Computed values

Task: estimate the TASK on r2SCAN geometries result for Sc-doped GaN (P63mc, 1.39% of Ga sites substituted, 6.1×10²⁰ cm⁻³) (without spin-orbit coupling, periodic arrangement of neutral dopant atoms, undoped bulk r2SCAN cell dimensions) (remark: not checked against measurements).
Answer: relative conduction band velocity at EF assuming one electron per dopant (doped over undoped, with the dopant-array band-folding correction) 0.99, spectral weight of the unfolded conduction band at the level corresponding to one electron per dopant 99 %, Sc character of the conduction band at the Fermi level corresponding to one electron per dopant 0.5 % and fraction of the conduction band on the replaced host atom prior to doping, at the filling level for one electron per dopant 0.5 %

Q: What does r²SCAN give for a Ga atom (bonded to 4 O; to 5 O without the defect; 2.03 Å from the defect) at an O vacancy (charge +2; the missing O was bonded to 3 Ga; nearest metals Ga at 1.9 Å, Ga at 1.9 Å, Ga at 2.0 Å, Ga at 3.1 Å and Ga at 3.2 Å) in glassy Ga2O3 (remark: not checked against measurements; a learned potential made the glass; without the cell's charged background, about 0.2 eV higher per unit of positive charge; with the core hole its sign may differ)?
A: The initial-state contribution to the Ga 1s binding energy shift from the average over Ga atoms in the defect-free film is 0.30 eV and the initial-state gallium 1s core-electron binding energy minus that of the same atom without the defect is 0.14 eV.

Task: estimate the ωB97X-D3(BJ) result for the vapor-phase ligand metathesis of TaI5 with SiH(CH3)3 giving TaHI4 and SiI(CH3)3.
Answer: ΔS‡(298 K, 1 bar) relative to separated reactants on the singlet surface -178.6 J/(mol K) and change in zero-point energy on going from the free reactants to the singlet transition state 2.7 kJ/mol

Q: What does PBE0-D4//rev-vdW-DF2 give for the sublimation Ga2(C6H15OSi)4H2(s) → Ga2(C6H15OSi)4H2(g) (C6H15OSi has SMILES CC(C)(C)[Si](C)(C)[O-]) (molecular crystal, space group Pbcn, 4 formula units per primitive cell, hypothetical packing copied from the Al analogue) (remark: the same calculation in rev-vdW-DF2 missed its lab check on differences between like compounds)?
A: The ΔE_sub (static, no vibrations) is 135.5 kJ/mol, the approximate solid-to-gas enthalpy change at 298 K (static energy change − 2RT) is 130.5 kJ/mol and the ΔE_disp (D4 part of the static sublimation energy) is 162.8 kJ/mol.

Task: estimate the r²SCAN result for vacancy-mediated migration of Rh in cubic hafnium carbide (Fm-3m) (on the C sublattice, in a pair with one C vacancy).
Answer: q_Bader(Rh) at the transition state -1.16 e, transition-state rhodium magnetic moment 0 μ_B, V_rel (saddle point) 20.5 Å³, minimum Rh-C distance at the transition state 2.07 angstrom and minimum Rh-Hf distance at the transition state 2.47 angstrom

Q: What does DD-RSH-CAM give for interstitial Si in InAl7N8 (Cm) (an ordered alloy) (remark: a lower state may be missing; not converged with the cell's size; this method missed its lab check)?
A: The (-/0) thermodynamic transition level below the conduction band edge is 1.10 eV.

Q: What does optB88-vdW on rev-vdW-DF2 geometries give for an ordered monolayer of the carboxylic acid C13H10O2 (R-COOH → RCOO* + H*, R = biphenyl-4-yl, H* on a surface anion) on bare rutile SnO2(110) (remark: this kind of calculation missed its lab check; sensitive to the slab's thickness; at one density or more, not every molecule is bonded to the surface; at one density or more, protons moved, so the layer isn't quite the equation's product)?
A: The surface coverage that minimizes the energy per molecule (out of 2.33, 3.11 and 4.66) is 2.33 molecules/nm².

Task: estimate the r2SCAN on HSE06 geometries result for an O interstitial neighboring a Sn dopant on a Hf site (O(i)–Sn(Hf)) in monoclinic hafnium oxide (charge +1, spin 1/2, about C1 symmetry, nucleus: O with 1 Sn at 2.05 Å and 2 Hf at 2.07 to 2.15 Å, 3.3 Å from the atom with the most spin).
Answer: oxygen-17 quadrupole coupling constant (QCC) -3.80 MHz and Voronoi spin population of the atom 0.014 electrons

Task: estimate the r2SCAN + T-matrix and Boltzmann transport result for a Pt dopant on a Zn site (Pt(Zn)) in wurtzite zinc oxide (neutral, 2 unpaired electrons, off-centre Pt, 1×10²⁰ cm⁻³ defects, direction-averaged) (remark: this method missed its lab check; leaves out scattering by the defect's spin or reorientation; rough, as an atom is too loosely held to be harmonic).
Answer: κ_lat at room temperature with boundary scattering (L = 20 nm) 8.86 W/(m·K), κ_lat at room temperature with boundary scattering (L = 100 nm) 14.6 W/(m·K) and κ_lat at room temperature with boundary scattering (L = 1000 nm) 19.5 W/(m·K)

Q: What does DD-PBE0 on r2SCAN geometries give for an extra Ti atom in amorphous Al2O3 (charge 0, mean over cells) (remark: not checked against measurements; a learned potential made the glass; a lower path may be missing; charge or spin leaves the guest in some cells)?
A: The overall barrier to travel 10 Å from the most stable position is 3.06 eV.

Task: estimate the BEEF-vdW on rev-vdW-DF2 geometries result for an ordered monolayer of the carboxylic acid C13H10O2 (R-COOH → RCOO* + ½ H2, R = biphenyl-4-yl) on bare W(110) (3.54 molecules per nm², 1 per cell) (remark: this kind of calculation missed its lab check; such changes were mostly too negative; a carboxylate has bent over, and binds through its carbon too).
Answer: work function change upon coating -0.82 eV

Task: estimate the r²SCAN result for an O atom (bonded to 3 In and 1 Ga; 3.84 Å from the defect) at interstitial H (charge -1; as H on metal; nearest metals Zn at 1.9 Å, In at 1.9 Å, In at 2.1 Å, In at 3.1 Å and In at 3.2 Å) in amorphous phase of In-Ga-Zn-O with 3:1:1 cation stoichiometry (remark: not checked against measurements; a learned potential made the glass; usually not the lowest form at this charge; includes a lasting rearrangement of the glass; without the cell's charged background, about 0.2 eV higher per unit of positive charge; with the core hole its sign may differ).
Answer: initial-state contribution to the O 1s binding energy shift from the average over O atoms in the defect-free film -0.12 eV and initial-state oxygen 1s core-electron binding energy minus that of the same atom without the defect 0.08 eV